Computed values

ZnMgS2 (#115) by AMSET (on r2SCAN's bands) → electron drift mobility in the photodiode 195.6 cm² V⁻¹ s⁻¹, photodiode hole mobility μh 15.8 cm² V⁻¹ s⁻¹
Cd3K2Te4 (#62) by AMSET (on r2SCAN's bands) → electron drift mobility in the photodiode 94.1 cm² V⁻¹ s⁻¹, photodiode hole mobility μh 6.9 cm² V⁻¹ s⁻¹
monazite-type PbSeO4 by AMSET (on r2SCAN's bands) → electron drift mobility in the photodiode 7.4 cm² V⁻¹ s⁻¹, photodiode hole mobility μh 1.0 cm² V⁻¹ s⁻¹
LiBa4CuO10C2 (#121), wavelength: 170, thickness: 2000, diameter: 50, bias: 3, gap: HSE06, bands: semilocal by AMSET (on r2SCAN's bands) → electron drift mobility in the photodiode 2.6 cm² V⁻¹ s⁻¹, photodiode hole mobility μh 1.9 cm² V⁻¹ s⁻¹
CuZn2GaTe4 (I-42m) by AMSET (on HSE06's bands) → electron drift mobility in the photodiode 555.5 cm² V⁻¹ s⁻¹, photodiode hole mobility μh 141.2 cm² V⁻¹ s⁻¹
InBiSe3 (#160) by AMSET (on HSE06's bands) → electron drift mobility in the photodiode 63.6 cm² V⁻¹ s⁻¹, photodiode hole mobility μh 45.3 cm² V⁻¹ s⁻¹
BaAu2GeSe4 (I222) by AMSET (on HSE06's bands) (remark: without piezoelectric scattering) → electron drift mobility in the photodiode 29.9 cm² V⁻¹ s⁻¹, photodiode hole mobility μh 28.0 cm² V⁻¹ s⁻¹
Rb4In2S5 (P-1) by AMSET (on r2SCAN's bands) → electron drift mobility in the photodiode 16.3 cm² V⁻¹ s⁻¹, photodiode hole mobility μh 0.2 cm² V⁻¹ s⁻¹
ScSbS3 (#11) by AMSET (on r2SCAN's bands) → electron drift mobility in the photodiode 27.2 cm² V⁻¹ s⁻¹, photodiode hole mobility μh 47.1 cm² V⁻¹ s⁻¹
ZnCu2SiTeS3 (#8) by AMSET (on r2SCAN's bands) → electron drift mobility in the photodiode 307.3 cm² V⁻¹ s⁻¹, photodiode hole mobility μh 33.8 cm² V⁻¹ s⁻¹
GeBrF (#62), wavelength: 200, thickness: 2000, diameter: 50, bias: 3, gap: HSE06, bands: semilocal by AMSET (on r2SCAN's bands) → electron drift mobility in the photodiode 7.7 cm² V⁻¹ s⁻¹, photodiode hole mobility μh 2.7 cm² V⁻¹ s⁻¹
YLa3O6 (#206), wavelength: 193, thickness: 2000, diameter: 80, bias: 5, gap: HSE06, bands: semilocal by AMSET (on r2SCAN's bands) → electron drift mobility in the photodiode 51.5 cm² V⁻¹ s⁻¹, photodiode hole mobility μh 12.8 cm² V⁻¹ s⁻¹
CuPN2 (#122) by AMSET (on HSE06's bands) → electron drift mobility in the photodiode 675.3 cm² V⁻¹ s⁻¹, photodiode hole mobility μh 35.6 cm² V⁻¹ s⁻¹
InAl2P3 (Cc) by AMSET (on r2SCAN's bands) → electron drift mobility in the photodiode 335.7 cm² V⁻¹ s⁻¹, photodiode hole mobility μh 101.3 cm² V⁻¹ s⁻¹
ZnMg2Te3 (#9), wavelength: 355, thickness: 2000, diameter: 80, bias: 5, gap: HSE06, bands: semilocal, hole mobility: 270 by AMSET (on r2SCAN's bands) (remark: with an input set by hand) → electron drift mobility in the photodiode 273.7 cm² V⁻¹ s⁻¹
ilmenite-type MgSnO3 (R-3), wavelength: 213, thickness: 1200, diameter: 40, bias: 3, gap: G0W0, bands: semilocal by AMSET (on r2SCAN's bands) → electron drift mobility in the photodiode 226.8 cm² V⁻¹ s⁻¹, photodiode hole mobility μh 8.8 cm² V⁻¹ s⁻¹